Relaxed structures from a DFT study of Cu substituting for Ti at the Σ13 (510)[001] symmetric tilt grain boundary in rock-salt TiN

They can include metastable forms and reference structures, such as a clean host or a free molecule. Learned potentials proposed many of the starting structures, and made any amorphous part.

A slab (CuN116Ti115), relaxed in r2SCAN with the first 24 atoms held:
232
Lattice="8.4644 0 0 4.2322 10.79 0 0 0 38.02" pbc="T T F"
Ti 5.29 3.274 17.251
Ti 9.522 3.274 17.251
N 3.174 3.238 17.423
N 7.406 3.238 17.423
Ti 3.174 5.272 17.746
Ti 7.406 5.272 17.746
N 5.29 5.307 17.882
N 9.522 5.307 17.882
Ti 5.29 7.287 18.041
Ti 9.522 7.287 18.041
N 3.174 7.418 18.047
N 7.406 7.418 18.047
Ti 3.174 7.287 19.978
Ti 7.406 7.287 19.978
N 5.29 7.418 19.972
N 9.522 7.418 19.972
N 3.174 5.307 20.137
N 7.406 5.307 20.137
Ti 5.29 5.272 20.273
Ti 9.522 5.272 20.273
N 5.29 3.238 20.596
N 9.522 3.238 20.596
Ti 3.174 3.274 20.768
Ti 7.406 3.274 20.768
N 3.174 3.52 6.508
N 7.406 3.52 6.508
Ti 5.291 3.596 6.669
Ti 9.523 3.596 6.669
N 5.29 5.489 6.953
N 9.522 5.489 6.953
Ti 3.174 5.467 7.142
Ti 7.407 5.467 7.142
N 3.174 7.522 7.371
N 7.406 7.522 7.371
Ti 5.29 7.483 7.55
Ti 9.523 7.483 7.55
N 5.29 9.543 7.755
N 9.522 9.543 7.755
Ti 7.407 9.509 7.935
Ti 11.639 9.509 7.935
N 3.173 0.772 8.167
N 7.406 0.772 8.167
Ti 1.058 0.719 8.308
Ti 5.29 0.719 8.308
Ti 3.174 2.769 8.466
Ti 7.406 2.769 8.466
N 5.29 2.894 8.526
N 9.522 2.894 8.526
N 3.174 4.982 9.043
N 7.406 4.982 9.043
Ti 5.29 4.983 9.09
Ti 9.523 4.983 9.09
Ti 3.175 7.076 9.527
N 5.291 7.058 9.483
Ti 7.407 7.076 9.527
N 9.523 7.058 9.483
Ti 5.29 9.124 9.912
N 7.406 9.142 9.88
Ti 9.522 9.124 9.912
N 11.639 9.142 9.88
N 1.058 0.418 10.277
Ti 3.174 0.425 10.313
N 5.29 0.418 10.277
Ti 7.406 0.425 10.313
Ti 1.058 2.509 10.607
Ti 5.29 2.509 10.607
N 3.174 2.49 10.662
N 7.406 2.49 10.662
Ti 3.174 4.557 11.086
N 5.29 4.554 11.148
Ti 7.407 4.557 11.086
N 9.522 4.554 11.148
Ti 5.29 6.639 11.528
Ti 9.523 6.639 11.528
N 3.174 6.628 11.576
N 7.406 6.628 11.576
Ti 7.406 8.716 11.927
Ti 11.638 8.716 11.927
N 5.29 8.711 11.97
N 9.522 8.711 11.97
N 3.174 0.008 12.348
N 7.406 0.008 12.348
Ti 1.058 0.014 12.355
Ti 5.29 0.014 12.355
N 1.058 2.087 12.734
N 5.29 2.087 12.734
Ti 3.174 2.079 12.797
Ti 7.406 2.079 12.797
Ti 5.29 4.131 13.227
Ti 9.522 4.131 13.227
N 3.174 4.154 13.179
N 7.406 4.154 13.179
Ti 3.174 6.22 13.648
N 5.29 6.222 13.606
Ti 7.406 6.22 13.648
N 9.523 6.222 13.606
N 7.407 8.306 14.015
N 11.639 8.306 14.016
Ti 5.29 8.298 14.05
Ti 9.523 8.298 14.05
N 5.29 10.386 14.417
Ti 7.406 10.373 14.385
N 9.522 10.386 14.417
Ti 11.638 10.373 14.385
Ti 1.058 1.674 14.823
N 3.174 1.658 14.848
Ti 5.29 1.674 14.823
N 7.406 1.658 14.848
Ti 3.174 3.737 15.257
N 5.29 3.724 15.299
Ti 7.406 3.738 15.257
N 9.522 3.724 15.299
N 3.174 5.796 15.722
Ti 5.29 5.799 15.668
N 7.406 5.796 15.722
Ti 9.522 5.799 15.668
N 5.29 7.919 16.087
N 9.522 7.919 16.087
Ti 3.174 7.978 16.139
Ti 7.407 7.977 16.138
Ti 5.29 10.064 16.381
Ti 9.522 10.064 16.381
N 7.407 10.005 16.499
N 11.639 10.005 16.499
Ti 3.173 1.26 16.796
Ti 7.405 1.26 16.796
N 1.058 1.226 16.972
N 5.291 1.226 16.972
N 3.174 1.225 21.057
N 7.407 1.225 21.055
Ti 1.057 1.259 21.222
Ti 5.29 1.259 21.222
N 5.291 10.004 21.517
N 9.523 10.003 21.516
Ti 7.406 10.058 21.636
Ti 11.639 10.061 21.638
N 3.174 7.919 21.934
N 7.407 7.918 21.934
Ti 5.291 7.977 21.882
Ti 9.522 7.978 21.881
N 5.291 5.795 22.3
N 9.522 5.795 22.301
Ti 3.174 5.803 22.354
Ti 7.406 5.805 22.352
N 3.174 3.726 22.722
N 7.406 3.726 22.724
Ti 5.291 3.732 22.751
Ti 9.522 3.732 22.751
N 1.058 1.657 23.168
Ti 3.174 1.676 23.216
N 5.291 1.657 23.166
Ti 7.407 1.675 23.207
Ti 5.289 10.374 23.624
N 7.406 10.382 23.604
Ti 9.524 10.374 23.624
N 11.638 10.384 23.608
N 5.29 8.306 24.007
Ti 7.407 8.293 23.971
N 9.523 8.306 24.007
Ti 11.639 8.294 23.971
N 3.174 6.226 24.414
Ti 5.291 6.215 24.381
N 7.407 6.224 24.417
Ti 9.522 6.215 24.38
Ti 3.174 4.146 24.798
Ti 7.407 4.146 24.795
N 5.29 4.152 24.844
N 9.524 4.152 24.845
Ti 1.05 2.082 25.218
Ti 5.299 2.082 25.214
N 3.175 2.084 25.261
N 7.407 2.088 25.283
N 1.058 0.011 25.671
Ti 3.175 0.003 25.679
N 5.29 0.012 25.671
Ti 7.406 0.001 25.682
Ti 5.289 8.719 26.097
N 7.406 8.705 26.052
Ti 9.524 8.719 26.098
N 11.639 8.708 26.052
Ti 3.175 6.646 26.491
N 5.289 6.623 26.454
Ti 7.407 6.638 26.503
N 9.524 6.624 26.452
N 3.174 4.558 26.884
N 7.406 4.562 26.88
Ti 5.281 4.542 26.957
Ti 9.533 4.544 26.958
Ti 3.175 2.49 27.309
N 1.058 2.494 27.364
N 5.29 2.493 27.361
Ti 7.405 2.512 27.38
Ti 1.053 0.45 27.708
N 3.174 0.41 27.736
N 7.406 0.422 27.741
Ti 5.296 0.452 27.709
N 5.291 9.148 28.141
Ti 7.407 9.12 28.111
Ti 11.638 9.132 28.11
N 9.522 9.15 28.141
N 3.175 7.054 28.544
Ti 5.295 7.062 28.51
N 7.407 7.063 28.544
Ti 9.518 7.066 28.509
Ti 7.404 4.993 28.939
Ti 3.179 4.94 28.962
N 5.281 4.965 29.008
N 9.533 4.972 29.004
N 3.18 2.839 29.423
N 7.409 2.904 29.5
Ti 1.106 2.796 29.609
Ti 5.24 2.806 29.642
Ti 3.175 0.744 29.698
Ti 7.407 0.721 29.705
N 1.062 0.791 29.851
N 5.285 0.792 29.852
Ti 5.3 9.523 30.08
Ti 9.513 9.522 30.081
N 7.406 9.546 30.265
N 11.639 9.567 30.274
Ti 3.175 7.537 30.46
Ti 7.405 7.5 30.475
N 5.291 7.51 30.647
N 9.522 7.516 30.649
Ti 5.19 5.448 30.917
Ti 9.613 5.468 30.906
N 7.413 5.512 31.068
N 3.179 5.575 31.055
Cu 3.024 3.597 31.4
Ti 7.42 3.648 31.365
N 5.437 3.518 31.472
N 9.401 3.513 31.485

A slab (CuN116Ti115), relaxed in r2SCAN with the first 24 atoms held:
232
Lattice="8.4644 0 0 4.2322 10.79 0 0 0 38.02" pbc="T T F"
Ti 5.29 3.274 17.251
Ti 9.522 3.274 17.251
N 3.174 3.238 17.423
N 7.406 3.238 17.423
Ti 3.174 5.272 17.746
Ti 7.406 5.272 17.746
N 5.29 5.307 17.882
N 9.522 5.307 17.882
Ti 5.29 7.287 18.041
Ti 9.522 7.287 18.041
N 3.174 7.418 18.047
N 7.406 7.418 18.047
Ti 3.174 7.287 19.978
Ti 7.406 7.287 19.978
N 5.29 7.418 19.972
N 9.522 7.418 19.972
N 3.174 5.307 20.137
N 7.406 5.307 20.137
Ti 5.29 5.272 20.273
Ti 9.522 5.272 20.273
N 5.29 3.238 20.596
N 9.522 3.238 20.596
Ti 3.174 3.274 20.768
Ti 7.406 3.274 20.768
N 3.174 3.519 6.508
N 7.406 3.519 6.508
Ti 5.291 3.595 6.669
Ti 9.523 3.595 6.669
N 5.29 5.488 6.952
N 9.522 5.488 6.952
Ti 3.174 5.466 7.141
Ti 7.407 5.466 7.141
N 3.174 7.521 7.37
N 7.406 7.521 7.37
Ti 5.29 7.482 7.549
Ti 9.522 7.482 7.549
N 5.29 9.542 7.755
N 9.522 9.542 7.755
Ti 7.407 9.508 7.934
Ti 11.639 9.508 7.934
N 3.173 0.771 8.166
N 7.405 0.771 8.166
Ti 1.058 0.718 8.308
Ti 5.29 0.718 8.308
Ti 3.174 2.768 8.466
Ti 7.406 2.768 8.466
N 5.29 2.893 8.525
N 9.522 2.893 8.525
N 3.174 4.982 9.043
N 7.406 4.982 9.043
Ti 5.29 4.982 9.09
Ti 9.523 4.982 9.09
Ti 3.175 7.075 9.527
N 5.291 7.057 9.482
Ti 7.407 7.075 9.527
N 9.523 7.057 9.482
Ti 5.29 9.123 9.912
N 7.406 9.141 9.88
Ti 9.522 9.123 9.912
N 11.638 9.141 9.88
N 1.058 0.417 10.276
Ti 3.174 0.425 10.312
N 5.29 0.417 10.276
Ti 7.406 0.425 10.312
Ti 1.058 2.508 10.606
Ti 5.29 2.508 10.606
N 3.174 2.489 10.662
N 7.406 2.489 10.662
Ti 3.174 4.556 11.086
N 5.29 4.554 11.148
Ti 7.407 4.556 11.086
N 9.522 4.554 11.148
Ti 5.29 6.638 11.528
Ti 9.523 6.638 11.528
N 3.174 6.627 11.575
N 7.406 6.627 11.575
Ti 7.406 8.715 11.926
Ti 11.638 8.715 11.926
N 5.29 8.71 11.969
N 9.522 8.71 11.969
N 3.174 0.007 12.347
N 7.406 0.007 12.347
Ti 1.058 0.013 12.354
Ti 5.29 0.013 12.354
N 1.058 2.087 12.734
N 5.29 2.087 12.734
Ti 3.174 2.079 12.797
Ti 7.406 2.079 12.797
Ti 5.29 4.131 13.226
Ti 9.522 4.131 13.226
N 3.174 4.153 13.179
N 7.406 4.153 13.179
Ti 3.174 6.22 13.648
N 5.29 6.222 13.606
Ti 7.406 6.22 13.648
N 9.523 6.222 13.606
Ti 5.29 8.297 14.05
N 7.407 8.306 14.015
Ti 9.523 8.297 14.05
N 11.639 8.306 14.015
N 5.29 10.385 14.417
Ti 7.406 10.373 14.385
N 9.522 10.385 14.417
Ti 11.638 10.373 14.385
Ti 1.058 1.673 14.823
N 3.174 1.658 14.848
Ti 5.29 1.673 14.823
N 7.406 1.658 14.848
Ti 3.174 3.737 15.257
N 5.29 3.723 15.299
Ti 7.406 3.737 15.257
N 9.522 3.723 15.299
N 3.174 5.796 15.722
Ti 5.29 5.799 15.668
N 7.406 5.796 15.722
Ti 9.522 5.799 15.667
N 5.29 7.919 16.087
N 9.523 7.919 16.087
Ti 3.174 7.977 16.138
Ti 7.407 7.977 16.139
Ti 5.29 10.064 16.381
Ti 9.522 10.064 16.381
N 7.407 10.005 16.499
N 11.639 10.005 16.499
Ti 3.173 1.26 16.796
Ti 7.405 1.26 16.796
N 1.058 1.226 16.972
N 5.291 1.226 16.972
N 3.177 1.225 21.046
N 7.405 1.225 21.047
Ti 1.057 1.258 21.216
Ti 5.289 1.261 21.225
N 5.291 10.002 21.519
N 9.523 10.006 21.526
Ti 7.409 10.063 21.645
Ti 11.635 10.063 21.644
N 3.174 7.92 21.937
N 7.407 7.921 21.937
Ti 5.291 7.979 21.882
Ti 9.522 7.974 21.88
N 5.29 5.798 22.302
N 9.522 5.799 22.301
Ti 3.173 5.802 22.352
Ti 7.407 5.802 22.352
N 3.174 3.726 22.723
N 7.406 3.726 22.723
Ti 9.522 3.736 22.75
Ti 5.29 3.738 22.759
N 1.058 1.657 23.154
Ti 3.175 1.676 23.193
N 5.29 1.662 23.178
Ti 7.405 1.676 23.193
Ti 5.29 10.375 23.632
N 7.406 10.389 23.609
Ti 9.523 10.375 23.642
N 11.639 10.389 23.608
N 5.29 8.31 24.009
Ti 7.406 8.301 23.977
N 9.523 8.31 24.009
Ti 11.639 8.302 23.977
N 3.174 6.225 24.416
Ti 5.29 6.223 24.385
N 7.407 6.225 24.416
Ti 9.522 6.224 24.379
Ti 3.171 4.132 24.798
Ti 7.409 4.133 24.798
N 5.29 4.155 24.843
N 9.522 4.157 24.835
Ti 1.058 2.082 25.189
Ti 5.29 2.085 25.239
N 3.173 2.089 25.28
N 7.407 2.089 25.279
N 1.058 0.02 25.695
Ti 3.165 0.023 25.664
N 5.29 0.024 25.681
Ti 7.416 0.023 25.664
Ti 5.29 8.719 26.108
N 7.407 8.722 26.057
Ti 9.523 8.743 26.105
N 11.638 8.721 26.056
N 5.29 6.628 26.442
N 9.522 6.631 26.447
Ti 3.17 6.646 26.5
Ti 7.411 6.647 26.5
N 3.173 4.556 26.87
Ti 5.29 4.562 26.939
N 7.407 4.556 26.871
Ti 9.523 4.514 26.967
N 1.058 2.487 27.265
Ti 3.139 2.522 27.441
N 5.29 2.495 27.362
Ti 7.441 2.521 27.441
Ti 5.291 0.431 27.723
N 3.165 0.433 27.766
N 7.417 0.433 27.765
Ti 1.057 0.517 27.756
Ti 7.409 9.133 28.113
Ti 11.636 9.134 28.113
N 9.523 9.163 28.147
N 5.291 9.149 28.15
N 3.175 7.051 28.54
Ti 5.291 7.066 28.485
N 7.408 7.051 28.541
Ti 9.523 7.11 28.486
Ti 3.118 4.943 28.927
Ti 7.463 4.944 28.927
N 5.291 4.988 28.967
N 9.523 5.048 28.957
Ti 5.29 2.757 29.531
N 3.222 2.921 29.468
N 7.359 2.921 29.468
N 1.058 0.646 29.841
Ti 3.159 0.744 29.757
Ti 7.423 0.745 29.757
N 5.29 0.783 29.861
Ti 5.291 9.439 30.098
Ti 9.523 9.509 30.095
N 7.411 9.536 30.26
N 11.634 9.536 30.26
Ti 3.162 7.464 30.466
Ti 7.42 7.464 30.466
N 9.522 7.497 30.649
N 5.29 7.481 30.663
Ti 9.524 5.408 30.895
Ti 5.29 5.456 30.856
N 3.175 5.455 31.024
N 7.404 5.456 31.023
Cu 1.058 1.96 31.093
Ti 3.192 3.55 31.333
Ti 7.39 3.551 31.334
N 5.29 3.501 31.479
N 9.52 3.639 31.775

A slab (CuN116Ti115), relaxed in r2SCAN with the first 24 atoms held:
232
Lattice="8.4644 0 0 4.2322 10.79 0 0 0 38.02" pbc="T T F"
Ti 5.29 3.274 17.251
Ti 9.522 3.274 17.251
N 3.174 3.238 17.423
N 7.406 3.238 17.423
Ti 3.174 5.272 17.746
Ti 7.406 5.272 17.746
N 5.29 5.307 17.882
N 9.522 5.307 17.882
Ti 5.29 7.287 18.041
Ti 9.522 7.287 18.041
N 3.174 7.418 18.047
N 7.406 7.418 18.047
Ti 3.174 7.287 19.978
Ti 7.406 7.287 19.978
N 5.29 7.418 19.972
N 9.522 7.418 19.972
N 3.174 5.307 20.137
N 7.406 5.307 20.137
Ti 5.29 5.272 20.273
Ti 9.522 5.272 20.273
N 5.29 3.238 20.596
N 9.522 3.238 20.596
Ti 3.174 3.274 20.768
Ti 7.406 3.274 20.768
N 3.174 3.52 6.508
N 7.406 3.52 6.508
Ti 5.291 3.596 6.669
Ti 9.523 3.596 6.669
N 5.29 5.49 6.953
N 9.522 5.49 6.953
Ti 3.175 5.468 7.141
Ti 7.407 5.468 7.141
N 3.174 7.522 7.37
N 7.406 7.522 7.37
Ti 5.29 7.483 7.549
Ti 9.523 7.483 7.549
N 5.29 9.543 7.755
N 9.522 9.543 7.755
Ti 7.407 9.509 7.934
Ti 11.639 9.509 7.934
N 3.173 0.772 8.166
N 7.406 0.772 8.166
Ti 1.058 0.719 8.308
Ti 5.29 0.719 8.308
Ti 3.174 2.77 8.466
Ti 7.406 2.77 8.466
N 5.29 2.894 8.525
N 9.522 2.894 8.525
N 3.174 4.983 9.043
N 7.406 4.983 9.043
Ti 5.29 4.984 9.09
Ti 9.523 4.983 9.09
Ti 3.175 7.077 9.527
N 5.291 7.058 9.483
Ti 7.407 7.077 9.527
N 9.523 7.058 9.483
Ti 5.29 9.124 9.913
N 7.406 9.143 9.88
Ti 9.523 9.124 9.913
N 11.639 9.143 9.88
N 1.058 0.418 10.277
Ti 3.174 0.426 10.312
N 5.29 0.418 10.277
Ti 7.407 0.426 10.312
Ti 1.058 2.509 10.606
Ti 5.29 2.509 10.606
N 3.174 2.49 10.662
N 7.406 2.49 10.662
Ti 3.175 4.557 11.086
N 5.29 4.555 11.148
Ti 7.407 4.557 11.086
N 9.522 4.555 11.148
Ti 5.29 6.639 11.528
Ti 9.523 6.639 11.528
N 3.174 6.628 11.575
N 7.406 6.628 11.575
Ti 7.406 8.716 11.927
Ti 11.638 8.716 11.927
N 5.29 8.711 11.969
N 9.522 8.711 11.969
N 3.174 0.008 12.348
N 7.406 0.008 12.348
Ti 1.058 0.014 12.354
Ti 5.29 0.014 12.354
N 1.058 2.088 12.734
N 5.29 2.088 12.734
Ti 3.174 2.08 12.797
Ti 7.406 2.08 12.797
Ti 5.29 4.131 13.226
Ti 9.522 4.132 13.226
N 3.174 4.154 13.179
N 7.406 4.154 13.179
Ti 3.174 6.221 13.648
N 5.29 6.222 13.606
Ti 7.406 6.221 13.648
N 9.523 6.222 13.606
Ti 5.291 8.299 14.049
N 7.407 8.306 14.016
Ti 9.523 8.299 14.049
N 11.639 8.306 14.016
N 5.29 10.386 14.416
Ti 7.406 10.373 14.385
N 9.522 10.386 14.416
Ti 11.638 10.373 14.385
Ti 1.058 1.674 14.822
N 3.174 1.658 14.848
Ti 5.29 1.674 14.822
N 7.406 1.658 14.848
Ti 3.174 3.738 15.257
N 5.29 3.724 15.299
Ti 7.406 3.738 15.257
N 9.522 3.724 15.299
N 3.174 5.797 15.722
Ti 5.29 5.799 15.667
N 7.406 5.797 15.722
Ti 9.523 5.799 15.667
N 5.29 7.919 16.087
N 9.522 7.919 16.087
Ti 3.174 7.978 16.139
Ti 7.407 7.978 16.139
Ti 5.29 10.064 16.38
Ti 9.522 10.064 16.38
N 7.407 10.006 16.5
N 11.639 10.006 16.5
Ti 3.173 1.26 16.796
Ti 7.405 1.26 16.795
N 1.058 1.226 16.972
N 5.291 1.226 16.971
N 3.175 1.226 21.054
N 7.407 1.227 21.053
Ti 1.059 1.262 21.23
Ti 5.288 1.263 21.231
N 5.291 10.008 21.529
N 9.522 10.007 21.529
Ti 7.406 10.066 21.647
Ti 11.638 10.068 21.649
N 3.174 7.925 21.931
N 7.406 7.923 21.935
Ti 5.293 7.982 21.874
Ti 9.52 7.981 21.875
N 5.291 5.798 22.296
N 9.522 5.798 22.296
Ti 3.174 5.804 22.363
Ti 7.406 5.805 22.36
N 3.174 3.725 22.723
N 7.406 3.727 22.724
Ti 5.29 3.736 22.753
Ti 9.521 3.736 22.753
N 1.058 1.661 23.18
Ti 3.174 1.677 23.204
N 5.29 1.661 23.18
Ti 7.406 1.677 23.205
Ti 5.292 10.377 23.644
N 7.406 10.389 23.614
Ti 9.521 10.377 23.644
N 11.638 10.39 23.611
N 5.291 8.31 24.009
Ti 7.406 8.303 23.974
N 9.522 8.31 24.009
Ti 11.638 8.308 23.972
N 3.174 6.219 24.378
Ti 5.294 6.225 24.377
N 7.406 6.225 24.414
Ti 9.518 6.225 24.377
Ti 3.174 4.13 24.8
Ti 7.406 4.131 24.797
N 5.29 4.158 24.842
N 9.522 4.158 24.842
Ti 1.058 2.085 25.227
Ti 5.29 2.085 25.227
N 3.174 2.088 25.292
N 7.406 2.092 25.294
N 1.056 0.013 25.684
Ti 3.175 0.015 25.688
N 5.291 0.013 25.684
Ti 7.405 0.025 25.667
Ti 5.288 8.719 26.115
N 7.406 8.715 26.06
Ti 9.524 8.719 26.116
N 11.638 8.719 26.06
Ti 3.174 6.622 26.403
N 5.287 6.632 26.451
Ti 7.407 6.647 26.481
N 9.525 6.633 26.451
N 3.174 4.564 26.869
Ti 5.294 4.569 26.946
N 7.406 4.571 26.874
Ti 9.519 4.569 26.946
N 1.058 2.498 27.365
Ti 3.173 2.514 27.422
N 5.289 2.499 27.366
Ti 7.406 2.534 27.424
Ti 1.052 0.439 27.721
Ti 5.296 0.44 27.721
N 3.174 0.419 27.758
N 7.406 0.415 27.76
Ti 7.404 9.123 28.125
Ti 11.64 9.06 28.143
N 5.286 9.147 28.154
N 9.526 9.146 28.154
N 3.175 7.045 28.457
Ti 5.216 7.081 28.505
N 7.407 7.069 28.547
Ti 9.597 7.08 28.505
Ti 3.173 5.041 28.918
Ti 7.407 4.998 28.938
N 5.287 4.998 28.984
N 9.526 4.998 28.984
N 3.174 2.906 29.509
N 7.406 2.917 29.496
Ti 5.283 2.789 29.57
Ti 9.528 2.79 29.569
Ti 3.174 0.72 29.725
Ti 7.405 0.749 29.723
N 1.048 0.782 29.858
N 5.299 0.781 29.858
Ti 5.27 9.495 30.095
Ti 9.543 9.496 30.094
N 11.638 9.597 30.212
N 7.405 9.545 30.276
Ti 7.406 7.514 30.474
N 5.336 7.511 30.628
N 9.474 7.511 30.629
Cu 3.165 7.619 30.835
Ti 5.27 5.515 30.873
Ti 9.543 5.515 30.873
N 3.174 5.423 31.024
N 7.405 5.501 31.062
Ti 3.174 3.576 31.37
Ti 7.407 3.615 31.357
N 5.289 3.545 31.518
N 9.522 3.546 31.519
